Simulation summary

the reaction TiCpCl3* + SiCl3* → TiCpCl2* + SiCl4* on Si/Ti-terminated C54-TiSi2(131) (axes a < b < c) was studied in harmonic transition-state theory on r2SCAN+rVV10//rev-vdW-DF2 (remark: the same calculation in rev-vdW-DF2 missed its lab check on barriers; only an estimate, as no saddle converged), where its log10 of the forward rate constant in site⁻¹ s⁻¹ at 200 °C and unit coverages equals 3.8, its log10 of the forward rate constant in site⁻¹ s⁻¹ at 300 °C and unit coverages equals 5.5, its log10 of the forward rate constant in site⁻¹ s⁻¹ at 400 °C and unit coverages equals 6.7 and its log10(k$_{rev}$/s⁻¹) at 300 °C, per site at unit coverages equals 13.1.
a shorted capacitor of polar (Pca21) HfO2 (001) between Ti-ended TiN(111) electrodes (8 cation planes thick, rock-salt TiN strained to fit the film, abrupt single-domain model, polarization counted from cubic fluorite, with 1/2 O added and 1/2 H added for each outermost cation at its top interface, polarized toward the top interface, planes counted from the interface that the polarization points away from) was studied in r2SCAN+rVV10 (remark: not checked against measurements), where its local density of states at the Fermi energy in cation plane 1 equals 0.24 per eV per cation, its local density of states at the Fermi energy in cation plane 2 equals 0.010 per eV per cation, its local density of states at the Fermi energy in cation plane 3 equals 0.0012 per eV per cation, its local density of states at the Fermi energy in cation plane 4 equals 0.00010 per eV per cation, its local density of states at the Fermi energy in cation plane 5 equals 7.1e-05 per eV per cation and its local density of states at the Fermi energy in cation plane 6 equals 0.00072 per eV per cation.
Within TASK on r2SCAN geometries, arsenic-doped β-Ga$_2$O$_3$ (C2/m) at a doping level of 6.3×10²⁰ cm⁻³ (1.67% of the gallium sites) (r2SCAN cell dimensions of the dopant-free crystal, periodic neutral dopants on 6-coordinate sites with O ligands, local point group m, spin-orbit effects excluded) (remark: not checked against measurements; another form is close in energy, and other methods may prefer it) is found to have a shift of the lowest VBM sublevel (doped − undoped) of -0.127 eV, a SW of the lowest VBM sublevel of 11 %, a doping-induced shift of the second-lowest sublevel of the split valence band edge of -0.002 eV and a weight of the second-lowest split VBM level in the spectral function of 86 %.
A Ga atom (with a share of the trapped electrons; neighbours O at 1.88, 1.95 and 1.97 Å; nearest metal Ga at 2.42 Å; 1.38 Å from the defect) at an O vacancy with one H 2.1 Å away (charge -1; as H on metal; the missing O was bonded to 3 Ga; the metals nearest to the vacant site are Ga at 1.4 Å, Ga at 1.6 Å, Ga at 2.2 Å, Ga at 3.2 Å and Ga at 3.6 Å) in amorphous Ga2O3 was studied in DFT-r2SCAN (remark: not checked against measurements; a learned potential made the glass; metals trap two of the electrons; without the cell's charged background, about 0.2 eV higher per unit of positive charge; with the core hole its sign may differ), where its Ga 1s binding energy shift without final-state effects, relative to the Ga average in the defect-free film equals 0.16 eV and its Ga 1s BE shift (initial state only, same atom, defective minus pristine) equals 0.06 eV.
A Zn atom (bonded to 4 O; 3.76 Å from the defect) at an O vacancy (charge +2; the missing O was bonded to 1 Ga and 2 Zn; nearest metals Zn at 1.9 Å, Ga at 2.4 Å, Zn at 2.4 Å, Ga at 2.7 Å and Zn at 2.8 Å) in amorphous ternary oxide containing gallium and zinc in a mole ratio of 1 to 1 was studied in LAK on r2SCAN geometries (remark: such values missed their lab check; a learned potential made the glass; the sign means little, as η is near 1), where its ⁶⁷Zn quadrupole coupling constant (C_Q) equals -20.7 MHz.
Within ωB97M-V/SMD//B3LYP-D4, TS2 (Ge–O bond cleavage, GeO$_2$ model cluster Ge(OH)$_3$-OGe(OH)$_3$, aqueous F⁻ etchant) (6 further explicit waters, etchant at 1 mol/L, associative path; at this point: Ge-O breaks) is found to have a Wiberg bond order between the central Ge and the leaving O of 0.10, an IAO charge on the central Ge atom of 1.80 e and a leaving-oxygen IAO charge of -0.97 e.
Within r2SCAN+rVV10, wurtzite ZnO with germanium substituted on 2.08% of cation sites and a compensating cation-vacancy concentration of 2.08% of cation sites (no applied stress, one SQS realization with cell contents Zn$_{46}$GeO$_{48}$) (remark: not checked against measurements) is found to have a thickness-mode electromechanical coupling coefficient kt² of 8.6 %.
Within r2SCAN on HSE06 geometries, Nb on Hf's site next to Sc on Hf's site in monoclinic HfO2 in P21/c (charge +1, spin 1/2, about C1 symmetry, nucleus: Nb with 7 O at 1.88 to 2.28 Å, part of the defect, 4.27 Å from the atom with the most spin) is found to have a Voronoi spin population of the atom of -0.001 electrons.
Within RPBE ΔSCF on r2SCAN+rVV10 geometries, a C atom (in C2H5S; bonded to 2 H, C and S) of reacted EtSH (split into C2H5S (on W) and H (on W)) on W(110), with half a layer of O in threefold hollows (2×1) (coverage 0.88 per nm²) (remark: not checked against measurements; other products may be lower) is found to have a core-level C 1s binding-energy shift (relative to C bonded to 2 H, C and S in gaseous EtSH, after adding the adsorbate-free surface's work function) of -1.88 eV.
The band of the torsion of OH bonded to Si (2 modes per cell) at the reacting site before the step O-H* + MoO2Cl2 → O-MoO2Cl* + HCl on OH–Si(111) with one OH on every atop site (simulation cell of 1.2 nm²) was studied in r2SCAN+rVV10 (remark: not checked against measurements; an idealized termination; less sure, as it couples to atoms that were held), where its integrated IR absorption intensity per cell, polarised along the surface normal equals 0.1 km/mol.
Within rev-vdW-DF2, the band of the Si-N stretch of NH2 bonded to Si (2 modes per cell) at the reacting site after the step N-H* + Si(nPr)Cl3 → N-Si(nPr)Cl2* + HCl on β-Si3N4(0001) with 6.0 NH2 and 6.0 NH per nm² (1.5 nm² cell) (remark: the product may have lower forms) is found to have an average interatomic distance in the bonds that stretch of 1.734 angstrom.
Within DFT-r2SCAN, an H atom (neighbours Ga at 1.64 Å (which has 4 O), In at 1.96 Å (4 O); nearest O at 2.54 and 2.55 Å) at an O vacancy holding one H (charge +1; as H on metal; the missing O was bonded to 1 In and 2 Ga; nearest metals Ga at 1.9 Å, In at 2.2 Å, Ga at 2.3 Å, Ga at 3.1 Å and Ga at 3.7 Å) in amorphous ternary oxide containing indium and gallium in a mole ratio of 1 to 2 (remark: such values missed their lab check, which had only other elements; a learned potential made the glass) is found to have an electric quadrupole coupling constant C_Q of the ²H nucleus of 0.091 MHz and an EFG tensor asymmetry of 0.02.
a free-standing (010) slab of nonpolar orthorhombic (Pbcn) ZrO$_2$ with 6 cation layers (indexing cell: 5.0 × 5.6 × 5.2 Å, adsorbates: none) was studied in r2SCAN+rVV10 (remark: not checked against measurements; the Pbcn crystal isn't quite a minimum; it may have no barrier to the lower form; only metastable), where its specific surface energy (mean of both faces) equals 2.83 J m-2, its energy measured from that of the bulk P21/c monoclinic structure equals 909.5 meV per cation and its E$_{rel}$ with respect to the lowest minimum located for this film equals 406 meV per cation.
Within r2SCAN with HSE06 band edges, interstitial Pt (Pt$_{i}$) in Al$_7$BN$_8$ in Cm (chemically ordered alloy) (remark: a lower state may be missing; spin-orbit coupling matters here, and is left out; less sure for a partly filled d or f shell; an unsure finite-size correction; the host's gap may be too narrow) is found to have an ε(4+/2+) − E$_v$ of 0.53 eV and an E$_c$ − ε(4+/2+) of 4.56 eV.
Al on Si's site next to Cl on C's site in 4H-SiC in P63mc (4H polytype, charge +1, spin 1/2, on the hexagonal site of C and the hexagonal site of Si, about Cs symmetry, nucleus: Si with 4 C at 1.88 to 1.90 Å and 1 Si at 2.62 Å, 2.62 Å from the atom with the most spin, mean of 2 alike) was studied in DD-PBE0 on HSE06 geometries (remark: the isotropic part lacks core polarization), where its isotropic part of the ²⁹Si hyperfine tensor equals -26.3 MHz and its ²⁹Si dipolar hyperfine coupling T (A∥ = a$_{iso}$ + 2T) equals -1.08 MHz.
Fe on Ga's site next to Li on Ga's site in wurtzite GaN in P63mc (charge -1, spin 3, about Cs symmetry, nucleus: Ga with 4 N at 1.93 to 1.95 Å, 3.19 Å from the atom with the most spin, mean of 2 alike) was studied in r2SCAN on HSE06 geometries (remark: a state with opposed spins is lower; not HSE06's ground state), where its ⁶⁹Ga quadrupolar coupling constant C$_Q$ equals 12.4 MHz and its Voronoi spin population of the atom equals 0.003 electrons.